DFT results

With diffusion Monte Carlo on cohesion (with LDA's fixed nodes, against r2SCAN+rVV10), we obtain for Ba2Ca2P2O (I4/mmm) a DMC correction to the cohesive energy of -0.30 eV atom⁻¹.
With diffusion Monte Carlo on cohesion (with LDA's fixed nodes, against r2SCAN), we obtain for BaSe₂ (barium selenide) (#15) a DMC correction to the cohesive energy of 0.01 eV atom⁻¹.
With diffusion Monte Carlo on cohesion (with LDA's fixed nodes, against r2SCAN+rVV10), we obtain for H₃IO (#160) a DMC correction to the cohesive energy of -0.04 eV atom⁻¹.
With diffusion Monte Carlo on cohesion (with LDA's fixed nodes, against r2SCAN), we obtain for cubic perovskite BaO₃Zr a DMC correction to the cohesive energy of 0.02 eV atom⁻¹.
Calculations on SrBr₂·2H₂O (#12) with diffusion Monte Carlo on cohesion (with LDA's fixed nodes, against r2SCAN+rVV10) yield a DMC correction to the cohesive energy of -0.03 eV atom⁻¹.
Calculations on Na₃LaBr₆ (sodium lanthanum bromide) (#146) with diffusion Monte Carlo on cohesion (with LDA's fixed nodes, against r2SCAN+rVV10) yield a DMC correction to the cohesive energy of 0.03 eV atom⁻¹.
With diffusion Monte Carlo on cohesion (with LDA's fixed nodes, against r2SCAN), we obtain for CCaN₂ (#166) a DMC correction to the cohesive energy of -0.11 eV atom⁻¹.
Calculations on AlSb (aluminum antimonide) (#216) with diffusion Monte Carlo on cohesion (with LDA's fixed nodes, against r2SCAN+rVV10) yield a DMC correction to the cohesive energy of -0.16 eV atom⁻¹.
With diffusion Monte Carlo on cohesion (with LDA's fixed nodes, against r2SCAN+rVV10), we obtain for (C3H10N)(BF4) (P21/m) a DMC correction to the cohesive energy of 0.02 eV atom⁻¹.
Calculations on Y2OS2 (P21/c) with diffusion Monte Carlo on cohesion (with LDA's fixed nodes, against r2SCAN) yield a DMC correction to the cohesive energy of 0.08 eV atom⁻¹.
Calculations on F₂OSe (#40) with diffusion Monte Carlo on cohesion (with LDA's fixed nodes, against r2SCAN) yield a DMC correction to the cohesive energy of -0.06 eV atom⁻¹.
Calculations on Be₃P₂ (beryllium phosphide) (#137) with diffusion Monte Carlo on cohesion (with LDA's fixed nodes, against r2SCAN+rVV10) yield a DMC correction to the cohesive energy of -0.43 eV atom⁻¹.